We ran r²SCAN+rVV10 shifted to the HSE06 gap on C₈H₈O₃ [P1̄] and found that its n_∞ is 1.79, its ε_inf is 3.20, its n(589 nm) is 1.85, its long-wavelength Δn is 0.489, its birefringence at a wavelength of 589 nm is 0.568 and its ν_d is 17.

We ran r²SCAN+rVV10 shifted to the HSE06 gap on Sm₂BaS₄ [Pnma] and found that its n_∞ is 2.37, its ε_inf is 5.60, its n(589 nm) is 2.50, its long-wavelength Δn is 0.052, its birefringence at a wavelength of 589 nm is 0.064 and its direct absorption onset at α = 1 μm⁻¹ is 3.23 eV.

When Mg(HF)2(AsF6)2 [P-1] is calculated with r²SCAN+rVV10 shifted to the HSE06 gap, the n_∞ is 1.40, the ε_inf is 1.95, the n(589 nm) is 1.40, the long-wavelength Δn is 0.025, the birefringence at a wavelength of 589 nm is 0.025 and the ν_d is 100.

We ran r²SCAN+rVV10 shifted to the HSE06 gap on (H₃O)Br·H₂O [P2₁/c] and found that its n_∞ is 1.62, its ε_inf is 2.63, its n(589 nm) is 1.64, its long-wavelength Δn is 0.024, its birefringence at a wavelength of 589 nm is 0.025 and its ν_d is 46.

We ran r²SCAN+U shifted to the HSE06 gap on RbK2GdCr2O8 [C2] and found that its n_∞ is 1.92, its ε_inf is 3.70, its n(589 nm) is 2.10, its long-wavelength Δn is 0.099, its birefringence at a wavelength of 589 nm is 0.101 and its direct absorption onset at α = 1 μm⁻¹ is 2.35 eV.

When SnB5O7F3 [Cmc21] is calculated with r²SCAN shifted to the HSE06 gap, the n_∞ is 1.65, the ε_inf is 2.72, the n(589 nm) is 1.67, the long-wavelength Δn is 0.084, the birefringence at a wavelength of 589 nm is 0.088 and the ν_d is 46.

We ran r²SCAN+U+rVV10 shifted to the HSE06 gap on Au₂MnF₈ [P1̄] and found that its n_∞ is 2.30, its ε_inf is 5.27, its long-wavelength Δn is 1.358, its birefringence at a wavelength of 589 nm is 1.199, its direct absorption onset at α = 1 μm⁻¹ is 1.30 eV and its computed optical absorption onset relative to E_g is 0.00 eV.

When PbFrCl₃ [P4/mbm] is calculated with r²SCAN+rVV10 shifted to the HSE06 gap, the n_∞ is 1.93, the ε_inf is 3.74, the n(589 nm) is 2.02, the long-wavelength Δn is 0.025, the birefringence at a wavelength of 589 nm is 0.041 and the ν_d is 12.